Calculated properties

| Formula | System | Functional | Remark | Result |
|---|---|---|---|---|
| bare AlN(10-10) surface | C atom (bonded to 3 H and O) of intact adsorbed MeOH, coverage = 1.08/nm2 | r²SCAN+rVV10 | at best metastable, as a reacted form is lower | bonded C–H distance 1.09 Å; bonded C–O distance 1.45 Å; height above the topmost non-hydrogen atom of the adsorbate-free surface 2.6 Å |
| amorphous Al2O3 surface at a coverage of 7.2 OH per nm² | C atom (bonded to H and 2 C; C-C 1.41 Å; one of 3 alike) of intact adsorbed MgCp2, coverage = 0.90/nm2 | r²SCAN+rVV10 | one small patch, and a learned potential made the glass; the surface is metastable, as it has a lower form; partly dissociated, with a bond stretched by over 18%; a bond of the surface opens | bonded C–H distance 1.08 Å; height above the topmost non-hydrogen atom of the adsorbate-free surface 0.8 Å |
| gaseous aniline | C atom (bonded to H and 2 C; C-C 1.39 Å; the higher in binding energy of 2 such; one of 2 alike), isolated molecule | r²SCAN+rVV10 | - | bonded C–H distance 1.08 Å |
| clean Si0.5Ge0.5(100)-p(2×2) with buckled dimers | C atom (bonded to 3 H and C) of intact adsorbed acetic acid, coverage = 0.82/nm2 | r²SCAN+rVV10 | one random arrangement of the alloy | bonded C–H distance 1.09 Å; C–C bond length 1.48 Å; height above the topmost non-hydrogen atom of the adsorbate-free surface 3.1 Å |
| gaseous isopropoxodimethylgallium (GaMe2(OiPr)) | C atom (bonded to H, O and 2 C), free gas-phase molecule | r²SCAN+rVV10 | - | bonded C–H distance 1.10 Å; bonded C–O distance 1.42 Å; C–C bond length 1.52 Å |
| α-cristobalite SiO2(101) slab with single (Q3) silanols at a coverage of 4.9 nm⁻² | C atom (in C12H31AlN3; bonded to 3 H and C; 1.6 Å above the adsorbate-free surface's top heavy atom; one of 3 alike) of reacted Al(NEt2)3 (turned into C12H31AlN3 (with H from the slab, on O)), coverage = 0.61/nm2 | r²SCAN+rVV10 | other products may be lower | bonded C–H distance 1.09 Å; C–C bond length 1.52 Å |
| H/Si(100)-(2×1) (1 ML, one H per dimer atom) | C atom (in C5H13AlO; bonded to H, O and 2 C) of reacted AlMe2(OiPr) (inserted into a surface Si-Si bond), coverage = 0.85/nm2 | r²SCAN+rVV10 | other products may be lower | bonded C–H distance 1.09 Å; bonded C–O distance 1.50 Å; C–C bond length 1.51 Å; height above the topmost non-hydrogen atom of the adsorbate-free surface 2.8 Å |
| gaseous benzotriazole | C atom (bonded to H and 2 C; C-C 1.38 to 1.40 Å), free gas-phase molecule | r²SCAN+rVV10 | - | bonded C–H distance 1.08 Å |
| pristine (110) facet of rutile-type TiO2 | C atom (in C3H9Si; bonded to 3 H and Si; C-Si 1.86 Å; one of 2 alike) of the adsorbed product of the step SiMe3(NMe2) → SiMe3* + NMe2*, coverage = 0.87/nm2 | r²SCAN+rVV10 | the product may have lower forms | bonded C–H distance 1.09 Å; height above the topmost non-hydrogen atom of the adsorbate-free surface 2.6 Å |
| gaseous trimethyl(methylcyclopentadienyl)platinum (Pt(MeCp)Me3) | C atom (bonded to H, 2 C and Pt; C-C 1.43 Å, C-Pt 2.33 Å; one of 2 alike), free gas-phase molecule | r²SCAN+rVV10 | - | bonded C–H distance 1.08 Å |
| adsorbate-free Cu(111) | C atom (bonded to H and 2 C; one of 4 alike) of intact adsorbed MgCp2, coverage = 1.14/nm2 | r²SCAN+rVV10 | partly dissociated, with a bond stretched by over 18%; at best metastable, as a reacted form is lower | bonded C–H distance 1.08 Å; shortest C–C bond length 1.40 Å; length of the longest carbon–carbon bond 1.42 Å; height above the topmost non-hydrogen atom of the adsorbate-free surface 3.0 Å |
| bare RuAl(110) surface | C atom (bonded to H and 2 C, and to Ru of the surface; one of 2 alike) of intact adsorbed (2,4-dimethylpentadienyl)(ethylcyclopentadienyl)ruthenium, coverage = 1.00/nm2 | r²SCAN+rVV10 | partly dissociated, with a bond stretched by over 18% | bonded C–H distance 1.10 Å; shortest C–C bond length 1.45 Å; length of the longest carbon–carbon bond 1.47 Å; adsorbate–surface C–Ru bond length 2.16 Å; height above the topmost non-hydrogen atom of the adsorbate-free surface 2.1 Å |
| hydroxylated monoclinic HfO2(-111), with 2.3 terminal OH and 2.3 bridging OH per nm² | C atom (in C9H17HfN2O3; bonded to H, O and 2 C; one of 2 alike) of the adsorbed product of the step O-Hf(C5H5)(NMe2)2* + O3 → O-Hf(NMe2)2(C5H5O3)* (earlier: HfCp(NMe2)3 binds at O-H and loses NMe2 as HNMe2), coverage 0.76 per nm² | r²SCAN+rVV10 | the product may have lower forms | bonded C–H distance 1.09 Å; bonded C–O distance 1.44 Å; shortest C–C bond length 1.51 Å; length of the longest carbon–carbon bond 1.57 Å; height above the topmost non-hydrogen atom of the adsorbate-free surface 2.6 Å |
| gaseous ethylamine (EtNH2) | C atom (bonded to 3 H and C), isolated molecule | r²SCAN+rVV10 | - | bonded C–H distance 1.09 Å; C–C bond length 1.52 Å |
| β-Si3N4(0001) termination carrying 6.0 NH2 + 6.0 NH per nm² | C atom (in C6H15O3Si; bonded to 3 H and C; one of 3 alike) of the adsorbed product of the step N-H* + Si(OEt)4 → N-Si(OEt)3* + EtOH, coverage = 0.67/nm2 | r²SCAN+rVV10 | the product may have lower forms | bonded C–H distance 1.09 Å; C–C bond length 1.52 Å; height above the topmost non-hydrogen atom of the adsorbate-free surface 2.7 Å |
| (2×2)-O_hcp/Ru(0001) at θ_O = 0.25 | C atom (in C7H9; bonded to 3 H and C) of the adsorbed product of the step Ru(EtCp)2 → Ru(EtCp)* + EtCp*, coverage = 0.99/nm2 | r²SCAN+rVV10 | the product may have lower forms | bonded C–H distance 1.09 Å; C–C bond length 1.53 Å; height above the topmost non-hydrogen atom of the adsorbate-free surface 3.2 Å |